First-principles data

Ni3CuZn4 in P4/mmm by r2SCAN -> formation energy per atom -0.21 eV atom⁻¹
Ga3Cu3Te4Se2 in C2 by r2SCAN+rVV10 -> formation energy per atom -0.38 eV atom⁻¹
ZnSrAsF in R-3m by r2SCAN+rVV10 -> formation energy per atom -2.09 eV atom⁻¹
Pt7Ti6Ge5Sb2 in P1 by r2SCAN -> formation energy per atom -0.83 eV atom⁻¹
NiZrSb in Pnma by r2SCAN -> formation energy per atom -0.69 eV atom⁻¹
W10Na3Si16 in I4/mmm by r2SCAN+rVV10 -> formation energy per atom -0.20 eV atom⁻¹
Rh2Se in Fm-3m by r2SCAN -> formation energy per atom -0.11 eV atom⁻¹
LiSc2Ti2N5 in P41 by HSE06 -> formation energy per atom -1.72 eV atom⁻¹
CsAs2S3 in Pmmn by r2SCAN -> formation energy per atom -0.59 eV atom⁻¹
Ag3Ga3W2O12 in Ia-3d by r2SCAN -> formation energy per atom -1.68 eV atom⁻¹
AlAsO3 in C2/c by r2SCAN+rVV10 -> formation energy per atom -2.23 eV atom⁻¹
AgTa3V2O13 in C2 by r2SCAN+rVV10 -> formation energy per atom -2.65 eV atom⁻¹
Be2Ta3B4 in C2/m by r2SCAN -> formation energy per atom -0.74 eV atom⁻¹
ZnMo2Si2 in P4/mbm by r2SCAN -> formation energy per atom -0.23 eV atom⁻¹
Fe2Ca2N3 in C2/m by r2SCAN -> formation energy per atom -0.73 eV atom⁻¹
Bi4Sr9Ba3I4Br8 in C2/m by HSE06 -> formation energy per atom -1.82 eV atom⁻¹
TaW in Pm-3m by r2SCAN -> formation energy per atom -0.10 eV atom⁻¹
AlRe3HfSc in R3m by r2SCAN -> formation energy per atom -0.47 eV atom⁻¹
IrBiS in P213 by r2SCAN+rVV10 -> formation energy per atom -0.36 eV atom⁻¹
Al2Ir3Co3 in P4/mmm by r2SCAN -> formation energy per atom -0.49 eV atom⁻¹
fergusonite YNbO4 in C2/c by PBEsol -> formation energy per atom -3.25 eV atom⁻¹
Hf2Sc2KN5 in R-3m by r2SCAN -> formation energy per atom -1.84 eV atom⁻¹
InScTe2 in R-3m by r2SCAN -> formation energy per atom -1.00 eV atom⁻¹
Al5AsP4 in Cmc21 by r2SCAN+rVV10 -> formation energy per atom -0.70 eV atom⁻¹